Simulation summary

rhombohedral H2 Hf1 Se1 (R3m), (0001)-plane biaxial strain: -0.75% by r²SCAN => elastic strain energy 1.286 meV/atom, mean in-plane stress σ∥ (positive = tensile) -2.337 GPa
rhombohedral In1 O2 V1 (R-3m), +1.5% [0001]/[1-100] shear strain by PET-OMat-S (machine-learned potential) => elastic strain energy 0.325 meV/atom, shear stress component 0.506 GPa
cubic carbon (Fd-3m), -2.4% [111] uniaxial strain by LDA => elastic strain energy 14.78 meV/atom, uniaxial stress (tension positive) -32.35 GPa
trigonal Ge1 Si3 Sn2 (P3m1), (0001)-plane biaxial strain: -2.25% by MACE-MPA-0 (machine-learned potential) => elastic strain energy 9.815 meV/atom, mean in-plane stress σ∥ (positive = tensile) -2.780 GPa
rhombohedral Cu1 Ni2 Pd1 Sc4 (R-3m), (10-10)-plane biaxial strain: +1% by MACE-MPA-0 (machine-learned potential) => elastic strain energy 1.620 meV/atom, mean in-plane stress σ∥ (positive = tensile) 1.520 GPa
tetragonal Pb1 Si5 Sn2 (P-42m), -1.5% [001] uniaxial strain by PET-MAD-S 1.6 (machine-learned potential) => elastic strain energy 1.119 meV/atom, uniaxial stress (tension positive) -0.914 GPa
triclinic zinc metatitanate (P-1), (001)-plane biaxial strain: -1% by rigid-ion Morse (force field) => elastic strain energy 1.129 meV/atom, mean in-plane stress σ∥ (positive = tensile) -1.294 GPa
orthorhombic Al2 B3 N5 (Imm2), (001)-plane biaxial strain: -1% by r²SCAN => elastic strain energy 2.832 meV/atom, mean in-plane stress σ∥ (positive = tensile) -5.699 GPa
Li2GeSe3 (Imm2), +2% biaxial strain in the (001) plane by PBEsol => elastic strain energy 2.343 meV/atom, mean in-plane stress σ∥ (positive = tensile) 0.795 GPa
trigonal Hg1 S2 Sn1 (P3m1), +0.5% [11-20] uniaxial strain by PBEsol (remark: doubtful: it relaxed to a cell whose proportions differ from the given one's by over 8%) => elastic strain energy 0.142 meV/atom, uniaxial stress (tension positive) 0.343 GPa
cubic In1 Li1 Pt1 Zr1 (F-43m), biaxially strained by +2% in the (001) plane, cell otherwise fixed by PBEsol => elastic strain energy 11.47 meV/atom, mean in-plane stress σ∥ (positive = tensile) 5.315 GPa
CuPN2 (I-42d), -0.8% biaxial strain in the (110) plane by PET-OMat-S+D3(BJ) (machine-learned potential) => elastic strain energy 1.631 meV/atom, mean in-plane stress σ∥ (positive = tensile) -3.366 GPa